Simulation summary

- amorphous SiO2 film surface with an areal OH density of 4.1/nm², reaction O-H* + Ru(EtCp)2 → O-Ru(EtCp)* + EtCpH (Ru(EtCp)2 = bis(ethylcyclopentadienyl)ruthenium) at a full inhibitor layer of butanoic acid (bound by nPrCOOH + OH* → C4H7O2* + H2O; 3.4 per nm²), 1.45 nm² periodic slab, gas held at 10 Pa: transition-state theory on optB88-vdW//r2SCAN+rVV10 (remark: not checked against measurements; a higher saddle may lie on the way; one patch of a glass that a learned potential made; the slab has a lower form; with estimated vibrations) Arrhenius activation energy for reaction from the adsorbed state (250 °C) 3.93 eV, log10[k(250 °C)/s⁻¹] for the adsorbed precursor state reacting -26.8, log10 of the back-reaction rate constant in s⁻¹ at 250 °C -0.7, decadic logarithm of the reaction probability per incident molecule at 250 °C -34.9
- amorphous Si3N4 with 4.3 NH2 and 4.3 NH per nm², reaction N-H* + ZrCl4 → N-ZrCl3* + HCl, 1.16 nm² cell, gas at 10 Pa: transition-state theory on optB88-vdW//r2SCAN+rVV10 (remark: r2SCAN+rVV10 missed its lab check on sticking probabilities; an unconfirmed saddle; its edge-sharing tetrahedra may be unusually reactive; one patch of a glass that a learned potential made; the slab has a lower form; with estimated vibrations) Arrhenius activation energy for reaction from the adsorbed state (250 °C) 1.05 eV, log10[k(250 °C)/s⁻¹] for the adsorbed precursor state reacting 2.5, log10 of the back-reaction rate constant in s⁻¹ at 250 °C 10.6, decadic logarithm of the reaction probability per incident molecule at 250 °C 0.0